First-principles data

Q: What does SevenNet-l3i5 (machine-learned potential) give for monoclinic CdGa4O7 (C2/c)?
A: The shear modulus (Hill average) is 35.99 GPa, the Young's modulus (Hill average) is 97.23 GPa and the Poisson's ratio (Hill average) is 0.351.

Task: estimate the SevenNet-0 (machine-learned potential) result for trigonal SrLaIr2Ga2 (P-3m1).
Answer: shear modulus (Hill average) 8.70 GPa, Young's modulus (Hill average) 25.13 GPa, elastic constant C11 119.4 GPa, elastic constant C12 107.0 GPa, elastic constant C13 61.32 GPa and elastic constant C33 68.26 GPa

Q: What does HSE06 give for CsRbAg6Te3S (Cm)?
A: The shear modulus (Hill average) is 5.03 GPa, the Young's modulus (Hill average) is 12.76 GPa, the energy of mixing from CsRbAg6Te4 and CsRbAg6S4 in the C2/m structure is 2.436 meV/atom, the Poisson's ratio (Hill average) is 0.269, the longitudinal speed of sound in a polycrystal is 1.846 km/s and the transverse speed of sound in a polycrystal is 1.037 km/s.

Task: estimate the MACE-MPA-0 (machine-learned potential) result for orthorhombic V3Ru5 (Pbam).
Answer: shear modulus (Hill average) 102.4 GPa, Young's modulus (Hill average) 271.2 GPa, Poisson's ratio (Hill average) 0.324, longitudinal speed of sound in a polycrystal 6.298 km/s, transverse speed of sound in a polycrystal 3.211 km/s and elastic Debye temperature 447.0 K

Q: What does SevenNet-0 (machine-learned potential) give for AgAuNi6In2 (Cm)?
A: The shear modulus (Hill average) is 27.17 GPa, the Young's modulus (Hill average) is 76.27 GPa, the highest zone-centre vibration of the computed cell is 283.8 cm⁻¹, the energy of mixing from AgNi3In and AuNi3In in the P-1 structure is -0.866 meV/atom, the Poisson's ratio (Hill average) is 0.403 and the longitudinal speed of sound in a polycrystal is 4.032 km/s.

Task: estimate the PET-OMat-S (machine-learned potential) result for orthorhombic CdHg2STe2 (Cmc21).
Answer: shear modulus (Hill average) 13.27 GPa, Young's modulus (Hill average) 35.63 GPa, Poisson's ratio (Hill average) 0.343, longitudinal speed of sound in a polycrystal 2.872 km/s, transverse speed of sound in a polycrystal 1.406 km/s and elastic Debye temperature 146.5 K

Q: What does HSE06+D3(BJ) give for monoclinic ordered GaSe0.5S0.5 (Cm)?
A: The shear modulus (Hill average) is 24.71 GPa, the Young's modulus (Hill average) is 61.22 GPa, the energy of mixing from GaSe and GaS in the R3m structure is 4.933 meV/atom and the Poisson's ratio (Hill average) is 0.239.

Task: estimate the rVV10 result for tetragonal Ca2HFCl2 (P-4m2).
Answer: shear modulus (Hill average) 28.04 GPa, Young's modulus (Hill average) 71.74 GPa, elastic constant C11 100.5 GPa, elastic constant C12 31.85 GPa, elastic constant C13 42.92 GPa and elastic constant C33 60.73 GPa